Calculated properties

Q: What does r2SCAN ΔSCF give for an O atom (of a hydroxyl; neighbours Ga at 1.97 Å (which has 5 O), In at 2.22 Å (6 O), In at 2.48 Å (6 O); H at 0.978 Å; 0.98 Å from the defect) at an O vacancy holding two H (charge +2; as one H on metal and a hydroxyl; the missing O was bonded to 2 In and 2 Zn; nearest metals Zn at 1.7 Å, Zn at 1.9 Å, In at 2.9 Å, In at 3.4 Å and Ga at 3.5 Å) in amorphous InGaZnO4 (cooled at 270 K/ps) (remark: a learned potential made the glass; includes a lasting rearrangement of the glass; without the cell's charged background, about 0.2 eV higher per unit of positive charge)?
A: The O 1s binding energy relative to the average for oxygen in the defect-free film is 1.52 eV.